gaseous Ru(CO)2(PMe3), name: dicarbonyl(trimethylphosphine)ruthenium; B2GP-PLYP-D3(BJ)//ωB97X-D3(BJ) (remark: not checked against measurements); vertical IE: 6.79 eV; adiabatic ionisation potential (AIP): 6.67 eV; electron affinity (vertical): 0.89 eV; adiabatic electron affinity (EA_a): 1.22 eV; vertical detachment energy of the anion: 1.47 eV
gaseous HCOOMe, name: methyl formate; CCSD(T)//ωB97X-D3(BJ); vertical IE: 11.15 eV; adiabatic ionisation potential (AIP): 10.78 eV
gaseous SiH2(NsBu2), name: (di-sec-butylamido)dihydridosilicon; PBE0-D3(BJ)//ωB97X-D3(BJ) (remark: not checked against measurements); vertical IE: 6.71 eV; adiabatic ionisation potential (AIP): 5.99 eV; electron affinity (vertical): 0.25 eV; adiabatic electron affinity (EA_a): 1.08 eV; vertical detachment energy of the anion: 1.81 eV
gaseous NbH, name: niobium monohydride; PBE0-D3(BJ)//ωB97X-D3(BJ) (remark: not checked against measurements); vertical IE: 7.15 eV; adiabatic ionisation potential (AIP): 7.14 eV; electron affinity (vertical): 0.52 eV
gaseous TiF4(OH2), name: aquatetrafluorotitanium; PBE0-D3(BJ)//ωB97X-D3(BJ) (remark: not checked against measurements); vertical IE: 13.26 eV; electron affinity (vertical): 0.45 eV; adiabatic electron affinity EA_ad (anion fragments into a weakly bound complex): 1.62 eV; VDE (fragmented anion, loosely held together): 3.15 eV
gaseous SnCp(OH), name: (cyclopentadienyl)(hydroxo)tin; CCSD(T)//ωB97X-D3(BJ) (remark: not checked against measurements); vertical IE: 8.61 eV; adiabatic ionisation potential (AIP): 8.12 eV; electron affinity (vertical): 0.06 eV; adiabatic electron affinity (rearranged anion): 0.51 eV; VDE of the anion after isomerisation: 1.27 eV
gaseous Si(OH)3(OEt), name: ethoxytrihydroxysilane; PBE0-D3(BJ)//ωB97X-D3(BJ) (remark: not checked against measurements); vertical IE: 10.37 eV; adiabatic ionisation potential (AIP): 9.53 eV
gaseous SiFCl, name: chlorofluorosilylene; r2SCAN-D4//ωB97X-D3(BJ) (remark: this method's mean absolute error is over its lab check's limit); vertical IE: 10.24 eV; adiabatic electron affinity (EA_a): 0.94 eV
gaseous Sn(allyl), name: (allyl)tin; PBE0-D3(BJ)//ωB97X-D3(BJ) (remark: not checked against measurements); vertical IE: 6.44 eV; adiabatic ionisation potential (AIP): 6.39 eV; electron affinity (vertical): 0.33 eV; adiabatic electron affinity (rearranged anion): 0.72 eV; VDE of the anion after isomerisation: 1.18 eV
gaseous GaCl, name: gallium monochloride; PBE0-D3(BJ)//ωB97X-D3(BJ); vertical IE: 9.89 eV
gaseous SnClI2, name: chlorodiiodotin; B2GP-PLYP-D3(BJ)//ωB97X-D3(BJ) (remark: not checked against measurements); vertical IE: 8.52 eV; adiabatic ionisation potential (AIP): 7.93 eV; adiabatic electron affinity (EA_a): 3.94 eV
gaseous Al(iPr)2, name: diisopropylaluminium; CCSD(T)//ωB97X-D3(BJ) (remark: not checked against measurements); vertical IE: 6.67 eV; electron affinity (vertical): 0.84 eV; adiabatic electron affinity (EA_a): 1.16 eV; vertical detachment energy of the anion: 1.39 eV
gaseous AlMeCl, name: chloro(methyl)aluminium; B2GP-PLYP-D3(BJ)//ωB97X-D3(BJ) (remark: not checked against measurements); vertical IE: 7.81 eV; electron affinity (vertical): 1.06 eV; adiabatic electron affinity (EA_a): 1.44 eV; vertical detachment energy of the anion: 1.79 eV
gaseous POBr2, name: dibromooxophosphorus; B2GP-PLYP-D3(BJ)//ωB97X-D3(BJ) (remark: not checked against measurements); vertical IE: 9.59 eV; adiabatic ionisation potential (AIP): 8.60 eV; electron affinity (vertical): 2.81 eV; adiabatic electron affinity (EA_a): 3.74 eV; vertical detachment energy of the anion: 4.32 eV
gaseous Ag(O2CH), name: (formato)silver; B2GP-PLYP-D3(BJ)//ωB97X-D3(BJ) (remark: not checked against measurements); vertical IE: 9.73 eV; adiabatic ionisation potential (AIP): 9.33 eV; electron affinity (vertical): 1.17 eV; adiabatic electron affinity (EA_a): 1.36 eV; vertical detachment energy of the anion: 1.63 eV
gaseous CoCp(NH3), name: ammine(cyclopentadienyl)cobalt; r2SCAN-D4//ωB97X-D3(BJ) (remark: not checked against measurements); vertical IE: 5.82 eV; adiabatic ionisation potential (AIP): 5.83 eV
gaseous SrCp, name: (cyclopentadienyl)strontium; r2SCAN-D4//ωB97X-D3(BJ) (remark: not checked against measurements); vertical IE: 4.87 eV; adiabatic ionisation potential (AIP): 4.82 eV; electron affinity (vertical): 0.58 eV; adiabatic electron affinity (EA_a): 0.66 eV; vertical detachment energy of the anion: 0.68 eV
gaseous GaFI, name: fluoroiodogallium; CCSD(T)//ωB97X-D3(BJ) (remark: not checked against measurements); vertical IE: 8.94 eV; adiabatic ionisation potential (AIP): 8.07 eV; adiabatic electron affinity (EA_a): 3.10 eV
gaseous CoCl2(PMe3), name: dichloro(trimethylphosphine)cobalt; r2SCAN-D4//ωB97X-D3(BJ) (remark: not checked against measurements); vertical IE: 8.10 eV; adiabatic ionisation potential (AIP): 7.61 eV; electron affinity (vertical): 1.57 eV; adiabatic electron affinity (EA_a): 1.85 eV; vertical detachment energy of the anion: 2.14 eV
gaseous GaCl2(dmae), name: dichloro(2-dimethylaminoethoxo)gallium; PBE0-D3(BJ)//ωB97X-D3(BJ) (remark: not checked against measurements); vertical IE: 9.48 eV; adiabatic ionisation potential (AIP): 8.90 eV; adiabatic electron affinity (rearranged anion): 0.44 eV; VDE of the anion after isomerisation: 3.04 eV
gaseous BF3(OMe2), name: (dimethyl ether)trifluoroboron; ωB97M-V//ωB97X-D3(BJ) (remark: not checked against measurements); vertical IE: 12.13 eV; first adiabatic ionization energy (cation fragmented but still loosely held together): 10.18 eV; adiabatic electron affinity EA_ad (anion fragments into a weakly bound complex): 0.91 eV
gaseous ZrMe(OMe), name: methoxo(methyl)zirconium; PBE0-D3(BJ)//ωB97X-D3(BJ) (remark: not checked against measurements; a ground state's spin is unsure); vertical IE: 6.23 eV; adiabatic ionisation potential (AIP): 5.87 eV; electron affinity (vertical): 0.45 eV; adiabatic electron affinity (EA_a): 0.53 eV
gaseous Cr(CO)5, name: pentacarbonylchromium; ωB97M-V//ωB97X-D3(BJ) (remark: far from the other functionals); vertical IE: 7.93 eV
gaseous dmamp, name: 1-dimethylamino-2-methyl-2-propoxyl radical; ωB97M-V//ωB97X-D3(BJ) (remark: not checked against measurements); vertical IE: 7.88 eV; AIE (cation rearranges): 4.65 eV; electron affinity (vertical): 1.54 eV; vertical detachment energy of the anion: 2.09 eV
gaseous GaCl(OiPr), name: chloro(isopropoxo)gallium; PBE0-D3(BJ)//ωB97X-D3(BJ) (remark: not checked against measurements); vertical IE: 8.45 eV; electron affinity (vertical): 1.81 eV; adiabatic electron affinity (EA_a): 2.60 eV; vertical detachment energy of the anion: 3.21 eV
gaseous GeH3(NMe2), name: (dimethylamino)germane; CCSD(T)//ωB97X-D3(BJ) (remark: not checked against measurements); vertical IE: 8.41 eV; adiabatic ionisation potential (AIP): 7.82 eV
gaseous BCl3(NH3), name: amminetrichloroboron; r2SCAN-D4//ωB97X-D3(BJ) (remark: not checked against measurements); vertical IE: 9.89 eV; adiabatic ionisation potential (AIP): 9.77 eV
gaseous RuFCl2, name: dichlorofluororuthenium; ωB97M-V//ωB97X-D3(BJ) (remark: not checked against measurements); vertical IE: 10.19 eV; electron affinity (vertical): 2.95 eV; adiabatic electron affinity (EA_a): 3.58 eV; vertical detachment energy of the anion: 4.32 eV
gaseous Al(NEt2), name: (diethylamido)aluminium; CCSD(T)//ωB97X-D3(BJ); vertical IE: 7.89 eV
gaseous InMe(OiPr), name: isopropoxo(methyl)indium; PBE0-D3(BJ)//ωB97X-D3(BJ) (remark: not checked against measurements); vertical IE: 7.25 eV; adiabatic ionisation potential (AIP): 6.35 eV; electron affinity (vertical): 1.21 eV; adiabatic electron affinity (EA_a): 1.67 eV; vertical detachment energy of the anion: 2.00 eV
gaseous Zr(OMe)3, name: trimethoxozirconium; r2SCAN-D4//ωB97X-D3(BJ) (remark: not checked against measurements); vertical IE: 6.08 eV; adiabatic ionisation potential (AIP): 5.87 eV; electron affinity (vertical): 0.10 eV; adiabatic electron affinity (EA_a): 0.17 eV; vertical detachment energy of the anion: 0.16 eV
gaseous VBr, name: vanadium monobromide; PBE0-D3(BJ)//ωB97X-D3(BJ) (remark: not checked against measurements; not a one-electron transition, so may not be a spectrum's first strong band); vertical IE: 7.52 eV